Computed values

When Sn3NO4F3 (R3, rhombohedral) (P = 5 GPa) is calculated with HSE (remark: doubtful: two programs disagree under PBEsol), the computed smallest direct gap is 2.486 eV.
We ran HSE on SrPt4Ag (F-43m, cubic) (lattice parameters set to CaPt4Ag values) and found that its density of states within about 0.2 eV of the Fermi level is 0.422 states/eV per atom.
When YInO2S (P4mm, tetragonal) is calculated with PBEsol on HSE06 bands+SOC, the electron mobility at 300 K (mean over directions) is 156.8 cm²/(V s), the electron mobility at 300 K (in the basal plane) is 123.8 cm²/(V s) and the electron mobility at 300 K (along c) is 222.7 cm²/(V s).
When AuSn2Bi (C2/m, monoclinic) is calculated with r²SCAN, the lattice constant a is 7.461 Å, the lattice constant b is 4.276 Å, the lattice constant c is 7.160 Å, the density is 9.963 g/cm³, the mean distance to the nearest neighbour is 2.922 Å and the mean distance from Bi to its 6 nearest neighbours is 3.158 Å.
When K2TaSBr5 (I4mm, tetragonal) is calculated with rev-vdW-DF2, the formation energy is -1.56 eV per atom.
When YCu2Zn3 (P6/mmm, hexagonal) is calculated with HSE, the volume is 16.2 Å³ per atom.
When LaYGaZn (F-43m, cubic) is calculated with HSE12, the computed band gap is 0.00 eV.
When In4Ga2P3As3 (P3m1) is calculated with r2SCAN+rVV10, the computed band gap is 0.37 eV.